[DFT (r2SCAN)] hexagonal Ni7B3 (nickel boride) in P63mc: theoretical density = 8.24 g/cc, formation energy ΔE_cp relative to the most competing phases = 16 meV per atom, cohesive energy = 5.34 eV/atom, N(E_F) = 0.50 per eV per atom
[r2SCAN+rVV10] Sb2Te5O16F8 in P-1: theoretical density = 5.78 g/cc, formation energy ΔE_cp relative to the most competing phases = 25 meV per atom, cohesive energy = 3.74 eV/atom